DFT results

With r2SCAN+rVV10, we obtain for triclinic C18H14Br4 (space group No. 2) a distance to the convex hull of 226 meV atom⁻¹, a cohesive energy Ec of 4.85 eV per atom and a calculated density of 2.20 g cm⁻³.
Calculations on Ta4Nb3Fe (space group P4/mmm) with DFT (r2SCAN) yield a Ta 5d projected DOS at the Fermi level (states/eV per Ta atom) of 0.86, a Nb 4d projected DOS at the Fermi level (states/eV per Nb atom) of 1.01 and a Fe 3d projected DOS at the Fermi level (states/eV per Fe atom) of 0.60.
Calculations on trigonal La6Al2SiSe14 (space group No. 143) with r2SCAN+rVV10 yield a V/N of 26 Å³/atom.
Calculations on trigonal K2MgRuH6 (space group No. 164) with DFT (r2SCAN) yield a me* in the ab plane of 1.1 m0 and an electron effective mass along the c axis of 0.77 m0.
With r2SCAN+rVV10, we obtain for tetragonal BaZnBi2 (space group No. 129) a reflectivity at 450 nm of 52 %, a reflectivity at 550 nm of 41 %, a reflectivity at 633 nm of 36 % and a reflectivity at 650 nm of 35 %.
With DFT (r2SCAN), we obtain for orthorhombic Mg2Ag3In (space group No. 65) an average Bader volume per Mg atom of 6.2 Å3, an average Bader volume per Ag atom of 25.9 Å3 and an average Bader volume per In atom of 21.2 Å3.
With r2SCAN+U shifted to the HSE06 gap, we obtain for trigonal LaMo(PO4)2 (space group No. 164) a threshold energy for direct absorption of 1 per micrometer of 4.04 eV, a calculated absorption onset relative to the band gap of 0.43 eV, a threshold energy for direct absorption of 10 per micrometer of 4.93 eV, an α_direct at λ = 589 nm of 0.00 per μm and a theoretical maximum power conversion efficiency of a 0.5 μm thick solar cell from direct absorption of 0.1 %.
With DFT (r2SCAN), we obtain for monoclinic Sc8PtAg2 (space group No. 12) a bulk modulus of 77 GPa.
Calculations on triclinic Zn2(HPO3)2·5H2O (space group No. 2) with DFT (r2SCAN) yield a distance to the convex hull of 10 meV atom⁻¹, a cohesive energy Ec of 3.91 eV per atom and a calculated density of 2.38 g cm⁻³.
Calculations on trigonal Sr3Mn2ZrO9 (space group No. 164) with r2SCAN + SOC yield an anisotropy constant K of -0.018 MJ/m³ and a MAE of -0.0099 meV per magnetic atom.
With DFT (r2SCAN), we obtain for hexagonal Zr2In (space group No. 194) a formation energy per atom of -0.3 eV per atom.
Calculations on trigonal indium selenoiodide (InSeI) (space group No. 156) with r2SCAN+rVV10 yield a 5s orbital population per In atom (occupied states) of 1.0, an occupied In 5s band centre relative to the VBM of -5.34 eV, a 5p orbital population per In atom (occupied states) of 1.6, a 4p orbital population per Se atom (occupied states) of 4.5, an occupied Se 4p band centre relative to the VBM of -1.70 eV and a 5p orbital population per I atom (occupied states) of 5.2.
Calculations on YScIr (space group P-62m) with DFT (r2SCAN) yield a dNN(Sc–Ir) of 2.70 Å and a dNN(Y–Ir) of 2.95 Å.
Calculations on monoclinic Fe2AsS3 (space group No. 6) with DFT (r2SCAN) yield a single-crystal elastic constant C44 of 93.8 GPa, a single-crystal elastic constant C55 of 134 GPa, a single-crystal elastic constant C66 of 139 GPa, a single-crystal elastic constant C15 of 13.4 GPa, a single-crystal elastic constant C25 of 5.9 GPa and a single-crystal elastic constant C35 of -1.1 GPa.
With r2SCAN shifted to the HSE06 gap, we obtain for orthorhombic Tl2SrO4 (space group No. 62) a calculated absorption onset relative to the band gap of 0.74 eV, a threshold energy for direct absorption of 10 per micrometer of 2.72 eV, an α_direct at λ = 589 nm of 3.2 per μm and a theoretical maximum power conversion efficiency of a 0.5 μm thick solar cell from direct absorption of 16.5 %.
With DFT (r2SCAN), we obtain for orthorhombic CrRhIr2 (space group No. 40) a Vzz(Cr) of 0.81 ×10²¹ V/m², an EFG asymmetry parameter η at the Cr site of 0.34, an abs(CQ) for Cr of 2.93 MHz, a highest pure quadrupole resonance frequency of chromium of 1.49 MHz, a Vzz(Rh) of -1.06 ×10²¹ V/m² and an EFG asymmetry parameter η at the Rh site of 0.89.
With DFT (r2SCAN), we obtain for ScNiZn4 (space group C2/m) a position of the reflectivity dip of 440 nm and a dip reflectance of 54 %.
With DFT (r2SCAN), we obtain for trigonal Rb3Sm(BO3)2 (space group No. 164) a V/N of 17 Å³/atom.
With r2SCAN + SOC, we obtain for tetragonal TiVNi (space group No. 129) an orbital moment of V for c-axis magnetisation of -0.007 μB and a V orbital magnetic moment (spin quantization axis along [110]) of -0.007 μB.
Calculations on monoclinic Y4Si2C (space group No. 12) with DFT (r2SCAN) yield a magnetic moment on the carbon atom of -0.03 μB.
Calculations on orthorhombic BaTb2NiO5 (space group No. 71) with r2SCAN+U shifted to the HSE06 gap yield an index of refraction for a-polarized light (589 nm) of 2.06, a refractive index along the b axis at 589 nm of 2.05 and a refractive index along the c axis at 589 nm of 2.09.
Calculations on monoclinic benzonitrile (C7H5N) (space group No. 15) with r2SCAN+rVV10 shifted to the HSE06 gap yield a threshold energy for direct absorption of 1 per micrometer of 4.46 eV, a calculated absorption onset relative to the band gap of 0.18 eV, a threshold energy for direct absorption of 10 per micrometer of 4.48 eV, an α_direct at λ = 589 nm of 0.00 per μm and a theoretical maximum power conversion efficiency of a 0.5 μm thick solar cell from direct absorption of 0.0 %.
Calculations on monoclinic Ca4Ni2RuC5 (space group No. 12) with DFT (r2SCAN) yield a single-crystal elastic constant C11 of 133 GPa, a single-crystal elastic constant C12 of 41.8 GPa, a single-crystal elastic constant C13 of 91.1 GPa, a single-crystal elastic constant C22 of 209 GPa, a single-crystal elastic constant C23 of 47.0 GPa and a single-crystal elastic constant C33 of 109 GPa.
With DFT (r2SCAN), we obtain for tetragonal SnSb4O12 (space group No. 139) a pressure derivative of the band gap of 60.4 meV/GPa, a calculated volume deformation potential of the band gap aV of -9.85 eV, a calculated direct band gap deformation potential ∂Eg,dir/∂ln V of -10.5 eV and a bulk modulus −V(∂P/∂V) of 163 GPa.
With DFT (r2SCAN), we obtain for GdNiBC (space group P4/nmm) a Gd 5d projected DOS at the Fermi level (states/eV per Gd atom) of 0.21, a Gd 4f projected DOS at the Fermi level (states/eV per Gd atom) of 0.012, a Ni 3d projected DOS at the Fermi level (states/eV per Ni atom) of 0.27, a B 2p projected DOS at the Fermi level (states/eV per B atom) of 0.11 and a C 2p projected DOS at the Fermi level (states/eV per C atom) of 0.085.
With r2SCAN+U, we obtain for cubic Fe2In2O7 (space group No. 227) an unscreened Drude ħω_p of 2.17 eV, an absorptance averaged over the solar spectrum in the opaque limit of 73 %, a visible light transmission (VLT) through a 10 nm film of 66 % and a mean imaginary dielectric constant ε₂ due to interband transitions at wavelengths of 800 to 2500 nm of 6.4.
With r2SCAN+U+rVV10, we obtain for monoclinic CsCuFe2I8 (space group No. 12) a net spin moment of 0.0 μ_B/atom.
With DFT (r2SCAN), we obtain for monoclinic TaFe2B2 (space group No. 11) a ρ × λ (worst axis) of 24.6 ×10⁻¹⁶ Ω m² and a current spin polarization of 11 %.
Calculations on Ba3Yb2MoO9 (space group P-3m1) with hybrid DFT (HSE06) yield a calculated electronic band gap of 3.1 eV.
Calculations on tetragonal Ca2ScPd3 (space group No. 123) with DFT (r2SCAN) yield a CIELAB lightness L* of 81, an a* (CIELAB colour) of 6, a b* (CIELAB color) of 14 and a chroma in the CIE L*a*b* colour space of 15.
With r2SCAN+rVV10, we obtain for monoclinic RbUTe2Cl (space group No. 11) a net spin moment of 0.4 μ_B/atom.
With DFT (r2SCAN), we obtain for monoclinic V2Ga3Al4 (space group No. 12) a Vzz(V) of -4.01 ×10²¹ V/m², an EFG asymmetry parameter η at the V site of 0.15, an abs(CQ) for V of 5.04 MHz and a highest pure quadrupole resonance frequency of vanadium of 1.08 MHz.